Computed values

At the r2SCAN with spin–orbit coupling level, conduction-band electrons in α-Zn3(PO4)2 shows a peak relaxation-time-normalized power factor at 300 K of 2.8 ×10¹⁰ W/(m K² s), a peak relaxation-time-normalized power factor at 600 K of 7.9 ×10¹⁰ W/(m K² s) and a peak relaxation-time-normalized power factor at 900 K of 14 ×10¹⁰ W/(m K² s).

According to DFT-r2SCAN, Ruddlesden-Popper Ba2ZrO4 (remark: without LO-TO splitting) has a highest-frequency Γ mode without LO–TO splitting of 533 cm⁻¹.

At the DFT-r2SCAN level, YAgZrS4 (Imma) shows a total (electronic + ionic) dielectric constant of 21.3.

At the HSE06 with spin–orbit coupling level, conduction-band electrons in Bi2Cu2O2TeS (P4mm) shows a thermoelectric power at 600 K and a carrier density of 1e+18 cm⁻³ of -3 μV/K, a thermoelectric power at 600 K and a carrier density of 1e+19 cm⁻³ of -184 μV/K and a thermoelectric power at 600 K and a carrier density of 1e+20 cm⁻³ of -126 μV/K.

At the PBEsol+U level, CaV2O5 (Pmmn) shows a largest ωLO among the polar modes of 997 cm⁻¹.

According to HSE06 with spin–orbit coupling, hole transport in Ba2Zn3As2O2 (I4/mmm) has a peak relaxation-time-normalized power factor at 300 K of 6.7 ×10¹⁰ W/(m K² s), a peak relaxation-time-normalized power factor at 600 K of 22 ×10¹⁰ W/(m K² s) and a peak relaxation-time-normalized power factor at 900 K of 38 ×10¹⁰ W/(m K² s).

At the r2SCAN+U and HSE06 level, rutile FeF2 (P42/mnm) shows a largest ωLO among the polar modes of 540 cm⁻¹.

At the HSE06 with spin–orbit coupling level, conduction-band electrons in RbLaW2O8 (C2/m) (remark: The electrons are so heavy that they may hop rather than move in bands, which the calculation assumes) shows a thermoelectric power at 900 K and a carrier density of 1e+18 cm⁻³ of -804 μV/K, a thermoelectric power at 900 K and a carrier density of 1e+19 cm⁻³ of -606 μV/K, a thermoelectric power at 900 K and a carrier density of 1e+20 cm⁻³ of -408 μV/K and a thermoelectric power at 900 K and a carrier density of 1e+21 cm⁻³ of -210 μV/K.